DFT results

Sr2Sb2Te [I4/mmm, no. 139] / PBEsol / volume: 32 Å³/atom
Co5CuAl6 [Cmmm, no. 65] / LDA (remark: doubtful: it includes the strain energy of another functional's geometry) / formation energy: -0.6 eV/atom
Sn2PtS4Se2 [Cm, no. 8], 2D slab, 1-layer-thick film / PET-OMAD-S+D3(BJ) (machine-learned potential) / formation energy: -0.4 eV/atom
TiTaCr4 [F-43m, no. 216] / HSE06 / density of states within about 0.4 eV of the Fermi level: 0.405 states/eV per atom